Simulation summary

Ti(0001) on SrO(110) by r2SCAN+rVV10 with HSE06 band edges => n-SBH 0.62 eV
In2AsP(110)–WSi2 interface by r2SCAN with HSE06 band edges (remark: this method failed a lab check: a barrier's change between two contacts on one III–V crystal; this method failed a lab check: a barrier's change between two nitrides or other such compounds on Si or Ge) => n-SBH -0.29 eV, p-SBH 1.05 eV
ZrPt3 on Cd2SeTe(001) by r2SCAN with HSE06 band edges (remark: this method failed its lab check) => n-SBH 0.02 eV, p-SBH 1.07 eV
AgMg(110) on LaScO3(001) (orthorhombic perovskite structure) by r2SCAN+rVV10 with HSE06 band edges => n-SBH 1.82 eV
amorphous Al0.9Mg0.1O1.24N0.14 gate dielectric on GaN by r2SCAN with hybrid band edges (remark: a learned potential made the glass; this method failed a lab check: barrier for electrons) => conduction band offset (CBO, barrier for electrons) 2.147 eV
AlGaN2(000-1)–Y2In interface by r2SCAN with HSE06 band edges (remark: this method failed its lab check) => n-SBH 2.48 eV, p-SBH 1.70 eV
CdSe(0001)–Ti3SiC2 interface by r2SCAN with HSE06 band edges (remark: this method failed a lab check: a barrier's change between two contacts on one III–V crystal; this method failed a lab check: a barrier's change between two nitrides or other such compounds on Si or Ge) => n-SBH -0.29 eV, p-SBH 1.70 eV
cubic Mo3Ga(110) on top of orthorhombic Ca3GeO(121) by r2SCAN+rVV10 with HSE06 band edges (remark: this method failed a lab check: a barrier's change between two metals on one substrate) => n-SBH 0.74 eV, p-SBH -0.13 eV